Computed values

compound & space group & system & method & remark & result \\
\hline
Rh3Cu7 & C2/m & - & DFT-PBEsol & without LO-TO splitting & ω_max(Γ) 262 1/cm \\
CdPb6S8Sn & P2/m & - & DFT-r2SCAN & - & length of lattice vector a 7.237 Å; lattice parameter b 4.168 Å; unit-cell edge length c 13.80 Å \\
AgCu2SbTe4 & I-42m & iodine on the tellurium site (I_Te), site fraction 1/20 & DFT-HSE06 & - & density of states within about 0.4 eV of the Fermi energy 0.183 states/eV per atom \\
V2NbTa2C5 & I4/mmm & - & PET-OMat-S (machine-learned potential) & - & Voigt–Reuss–Hill shear modulus 176.1 GPa; VRH-averaged elastic modulus E 440.2 GPa; C11 530.8 GPa; C12 221.0 GPa; C13 139.7 GPa; C33 583.3 GPa \\
CsRbPtC2 & P3m1 & (11-20) surface, 5.5 Å film & DFT-PBEsol & - & E_surf 0.2 J/m^2 \\
GePb3Se4 & C2/m & - & PBE0-1/3 & - & calculated E_g 1.3 eV \\
Hf2PtAu & P21/m & (001) surface, 12.6 Å film & DFT (LDA) & - & calculated E_g 0.0 eV \\
BCPd6 & P312 & - & DFT-r2SCAN & - & density of states within about 0.4 eV of the Fermi energy 0.394 states/eV per atom; Voigt–Reuss–Hill shear modulus 53.31 GPa; VRH-averaged elastic modulus E 146.3 GPa; mixing energy relative to Pd3B and Pd3C in the P6322 structure 0.002 meV per atom; Poisson's ratio from the Hill-averaged bulk and shear moduli 0.372; longitudinal sound speed in the polycrystalline material 5.019 km s⁻¹ \\
CsRbH2 & P4/mmm & neutral Cs interstitial, 32-atom cell & DFT-PBEsol & - & total spin magnetic moment of the cell 0.969 Bohr magnetons; highest spin magnetic moment among all atomic sites 0.060 Bohr magnetons \\
La2Cu2O5 & Pbam & Zr substituting for Cu, 1 in 8 & DFT-r2SCAN & - & density of states within about 0.4 eV of the Fermi energy 0.205 states/eV per atom \\
NbSe4 & P4/mcc & - & mBEEF & - & density of states within about 0.2 eV of the Fermi energy 0.239 states/eV per atom \\
Ga2In2Se3Te & Pm & neutral selenium-site vacancy (V_Se) (site 2 of 6), 32-atom cell, μ_i = μ_i(pure element) & r²SCAN+D3(BJ) & - & energy of formation 2.7 eV \\